First-principles data

Calculations on Si2Cl6(ads) on clean Pt(111) (coverage 0.94 per nm², reacted: split into SiCl3 (on Pt), SiCl2 (on Pt) and Cl (on Pt), 1 Si-Si and 1 Si-Cl bonds opened) with vdW-DF2 (remark: the same calculation in r2SCAN+rVV10 missed its lab check; other products may be lower) yield a reactive adsorption energy relative to the gas-phase molecule (negative = exothermic) of -2.56 eV.
With r2SCAN+rVV10, we obtain for a W atom (in F5W; bonded to 5 F, and to 2 O of the surface) of the adsorbed product of the step O-H* + WF6 → O-WF5* + HF on hydroxylated hexagonal La2O3(0001), with 10.0 OH per nm² (coverage 0.83 per nm²) (remark: one of several forms of this termination; the surface is metastable, as it has a lower form; the product may have lower forms) a minimum W–F bond length of 1.87 Å, a largest bond length d(W–F) of 2.13 Å, a d_min(W_ads–O_surf) of 1.80 Å, a longest W–O(surf) bond length of 1.84 Å and a height above the topmost non-hydrogen atom of the adsorbate-free surface of 0.9 Å.
Calculations on an O vacancy near the interface of SiO2 on the polar faces of Al0.25Ga0.75N (1.1 Å into the amorphous SiO2 from interface 2, the N face, (000-1), of Al0.25Ga0.75N against SiO2, total charge 0, reaction: Si-Si + H2 → Si-H + H-Si) with r2SCAN + harmonic transition-state theory (remark: one path at one site in one model; only H's modes are counted; no tunnelling; not checked against measurements) yield a hydrogen-to-deuterium isotope effect on the forward reaction rate at 125 °C of 1.7, a hydrogen-to-deuterium isotope effect on the forward reaction rate at 400 °C of 1.9, a kinetic isotope effect on the reverse rate constant, kH/kD, at 125 °C of 3.0 and a kinetic isotope effect on the reverse rate constant, kH/kD, at 400 °C of 2.1.
Calculations on the reaction NiI* → Ni* + I* on Al-terminated NiAl(100) with optB88-vdW//rev-vdW-DF2 (remark: the same calculation in rev-vdW-DF2 missed its lab check) yield a forward activation barrier from the adsorbed reactant of 0.26 eV.
Calculations on the Pt_Ga defect in GaAs (charge +1, spin 1, about Cs symmetry, nucleus: As with 4 Ga at 2.45 to 2.46 Å, 6.18 Å from the atom with the most spin) with r2SCAN on HSE06 geometries (remark: the ground state is unsure; sensitive to the k-mesh; the isotropic part lacks core polarization; in a test radical the isotropic part was over 25% off the all-electron value) yield an isotropic hyperfine coupling to arsenic-75 of 22.0 MHz and a ⁷⁵As anisotropic HFCC (A∥ − A_iso)/2 of 4.39 MHz.
Calculations on the etch step *Al + *OH + HBr(g) → *Al-Br + H2O(g) (HBr turning OH into H2O) on hydroxylated α-Al2O3(0001), with 5.1 terminal OH and 5.1 bridging OH per nm² (1.37 nm² cell) with r2SCAN+rVV10 (remark: other bonds change too) yield a bond length d_Al–Br in the product for the bond formed in the reaction of 2.32 Å.
With r2SCAN ΔSCF on r2SCAN+rVV10 geometries, we obtain for a surface Al atom (bonded to 6 Al, and to C and Co of the adsorbate; 0.3 Å above the adsorbate-free surface's top heavy atom) beside the adsorbed product of the step Co(C5H5)(CO)* → Co(C5H5)* + CO* (earlier: CoCp(CO)2 dissociates at its bond to CO) on pristine aluminum (111) substrate (adsorbate coverage of 0.91 per nm²) (remark: its lab check passed, but had no case like this; the product may have lower forms) an EB(Al 2p3/2) (EF = 0, calibrated to one experimental line) of 72.75 eV, an Al 2p3/2 core-level shift with respect to the substrate line of 0.10 eV, an initial-state contribution to the Al 2p3/2 core-level shift relative to the substrate peak of 0.12 eV and an Al 2p3/2 XPS shift due to final-state effects, measured from the substrate's own peak of -0.02 eV.
Calculations on the reaction Hf(CH3O)(MeCp)2(CH3)(NH3)* → Hf(CH3O)(MeCp)2(CH3)(NH2)* + H* on Hf/N-terminated HfN(100) with r2SCAN+rVV10//rev-vdW-DF2 (remark: the same calculation in rev-vdW-DF2 missed its lab check; the barrier may be too low, as DFT didn't follow the whole path; the barrier may be far too high, as the path may not begin at the reactant's lowest pose) yield a forward activation barrier from the adsorbed reactant of 2.25 eV.
With RPBE//rev-vdW-DF2, we obtain for C2H5 on Ru(0001) with 3.1 Me-amd nm⁻² preadsorbed (1.59 nm² cell, Me-amd: N,N'-dimethylacetamidinate) (remark: the same calculation in rev-vdW-DF2 missed its lab check on clean surfaces) a formation energy with CH4(g) and H2(g) as reference states of 2.91 eV.
With HSE06-D3(BJ)//r2SCAN+rVV10 with a ωB97M-V cluster correction, we obtain for the etch step (*Si)2(*SiH)Si(OCH3) + HCl(g) → (*Si)2SiCl(OCH3) + *SiH2 (HCl breaking the Si-Si dimer bond) on H-terminated Si(100)-(2×1) (one H per dimer atom) (A_cell = 1.18 nm²) (remark: r2SCAN+rVV10 missed its lab check on barriers) a ΔE‡ relative to the adsorbed reactants of 1.52 eV, a saddle-point energy relative to the separated-reactant asymptote of 1.20 eV and a back-reaction barrier of 2.32 eV.
Calculations on SiHI3(ads) → SiI3(ads) + H(ads) on Si-terminated Mo5Si3(110) with optB88-vdW//rev-vdW-DF2 (remark: not checked against measurements) yield a ΔE of reaction with adsorbates at infinite separation of -1.49 eV.
Calculations on the F_O-H_i complex in low quartz (SiO2) (spin-polarized, total moment 0 μB at charge state +2 and 1 μB at charge state +1, not the lowest-energy structure but a metastable one at charge state +1) with HSE06 + one-dimensional multiphonon theory (remark: one charge is never the lowest (negative U); the pair isn't bound at some charges; the carrier changes its orbital on the way; one vibration describes it poorly; from an extrapolated curve; near or past the s-wave limit, so it only shows fast capture; such values missed their lab check badly, and real capture can be far faster) yield an electron-capture cross section of the +2 charge state at 300 K, direct multiphonon process of 1.7e-12 cm², an electron-capture cross section of the +2 charge state at 150 K, direct multiphonon process of 3.7e-12 cm², an electron-capture cross section of the +2 charge state at 450 K, direct multiphonon process of 1.1e-12 cm², an electron trapping coefficient at 300 K via direct multiphonon emission, trap charge state +2 prior to capture of 2.9e-05 cm³/s and an Eσ for electron capture near 300 K, initial charge state q = +2 of -0.03 eV.
With DFT-LDA, we obtain for In2SSe2 monolayer, α-In2Se3 structure, sulfur-indium-selenium-indium-selenium from the bottom (reversed form (fourfold metal above) on the polar form's lattice, polar form being the one with its fourfold metal below) (remark: not checked against measurements) a VBM relative to the vacuum level above of -5.342 eV and a vacuum-aligned CBM (top-side vacuum reference) of -4.370 eV.
With r2SCAN+rVV10, we obtain for the removal of one surface atom as SiI4(g) on H-capped 4H-SiC(000-1) with 9.2 H per nm² swapped for I (one H on every top C before exchange) (0.98 nm² slab cell) (remark: not checked against measurements; an upper bound; on the hexagonally stacked one of this polytype's two terraces; this coverage is unstable against its neighbours, or a lower structure was missed) a removal energy at the easiest site found, with any ligands taken from the surface of -2.88 eV.
With HSE06 on r2SCAN+rVV10 geometries, we obtain for erbium-doped HfO2, antipolar orthorhombic phase (Pbca), 6.25% of cation sites doped, 1.56% of oxygen sites vacant as compensation (epitaxial constraint: polar phase (111), biaxial strain +2%, orientation of lowest energy for this phase, 1 SQS, Hf30Er2O63) (remark: not checked against measurements; 4f levels left out) a calculated band gap Eg (counting any defect levels) of 5.58 eV.
With RPBE on rescaled r2SCAN geometries, we obtain for a free-standing 0.76 nm thick (111) film of CoSi in P213 (12 atomic layers, unlike faces with the top one Co-terminated and cut 0.71 Å above the next Si layer, with 3 N atoms/nm² adsorbed in an ordered layer on the top face, 300 K, current along [1-21]) (remark: not checked against measurements; functionals differ widely on its moments) a ballistic-limit G/W (chemical potential shift Δμ = -0.2 eV) of 1.57 G₀/nm, a ballistic-limit G/W (chemical potential shift Δμ = -0.1 eV) of 2.06 G₀/nm, a ballistic-limit G/W (chemical potential shift Δμ = +0.1 eV) of 2.68 G₀/nm and a ballistic-limit G/W (chemical potential shift Δμ = +0.2 eV) of 2.14 G₀/nm.
Calculations on heavily doped SiGe (F-43m) with 3.12% substitution of Si by Mg ([Mg] = 7.3×10²⁰ cm⁻³) (ordered alloy phase, periodic dopants in the neutral charge state, undoped r2SCAN lattice vectors, spin-orbit effects omitted) with TASK on r2SCAN geometries (remark: not checked against measurements) yield a conduction band energy at the L point with respect to the CBM in the pristine host of 0.541 eV and a dopant-induced change in the L-valley offset from the conduction band edge of 0.017 eV.
With TASK, we obtain for carbon substituted for silicon near the interface of SiO2 with the (11-20) face of 4H-SiC (site in the amorphous SiO2 film, 2.0 Å off interface 2, bonds to 1 carbon and 3 oxygen) (remark: one site in one model; shallow levels aren't counted) an equilibrium charge state for EF = E_VBM of 4H-SiC of 1 e and a q(EF = EC), 4H-SiC of -2 e.
Calculations on the gas-phase reaction between SiCl(CH3)3 and GeH2 yielding the insertion product CH3Si(CH3)2GeH2Cl with transition-state theory with Eckart tunneling on ωB97M-V//ωB97X-D3(BJ) (remark: this method missed its lab check on rates; may be far slower at low pressure) yield a high-pressure-limit log₁₀(reaction efficiency per collision) at 100 °C of -8.5, a high-pressure-limit log₁₀(reaction efficiency per collision) at 200 °C of -7.7, a high-pressure-limit log₁₀(reaction efficiency per collision) at 300 °C of -7.2 and a high-pressure-limit log₁₀(reaction efficiency per collision) at 400 °C of -6.9.
Calculations on the reaction H2O(g) → O(surface) + H2(g) on O-covered InP(110) at a coverage of 16.3 O atoms/nm², starting from the clean surface (1.47 nm² slab cell) with HSE06//r2SCAN+rVV10 (remark: r2SCAN+rVV10 missed its lab check on metals; a rebuilt layer, which a real surface needn't reach) yield a mean energy change of the reaction on going from zero to this coverage of -0.32 eV.
Calculations on an orthorhombic (Pca2_1) HfO2(001) ferroelectric capacitor with Pd(111) electrodes at zero bias (8-cation-layer monodomain film, abrupt interfaces, face-centered cubic palladium strained to match, cubic fluorite as the polarization reference) with LDA on r2SCAN+rVV10 geometries (remark: not checked against measurements; the electrode is strained by up to 5.3%; an electrode reconstructed) yield an Ez in the film (+z along the out-of-plane polarization) of 4.0 MV/cm.
Calculations on an O atom (bonded to 4 In; to 3 In without the defect; 3.63 Å from the defect) at interstitial H (charge -1; as H on metal; nearest metals Ga at 1.6 Å, In at 2.4 Å, In at 3.1 Å, In at 3.3 Å and Ga at 3.6 Å) in amorphous In-Ga oxide (In:Ga = 3:1) with r2SCAN meta-GGA (remark: such values missed their lab check; a learned potential made the glass; usually not the lowest form at this charge; includes a lasting rearrangement of the glass) yield a nuclear quadrupole coupling constant C_Q of ¹⁷O of 2.79 MHz and a quadrupolar asymmetry of 0.56.
Calculations on the gas-phase protonolysis TS for BClI2 + HI → BI3 + HCl (reaction path with 2S+1 = 1) with ωB97X-D3(BJ) yield an incipient H–Cl bond distance of 1.58 Å and a MBO of the forming H–Cl bond of 0.41.
With HSE06 on r2SCAN geometries, we obtain for an O atom (bonded to 2 In, 1 Ga and 1 Zn at 1.85 to 2.41 Å) in amorphous In-Ga-Zn oxide (In:Ga:Zn = 2:1:3) (defect-free, quenched sample 4) (remark: such values missed their lab check; a learned potential made the glass) a nuclear quadrupole coupling constant C_Q of ¹⁷O of 2.77 MHz.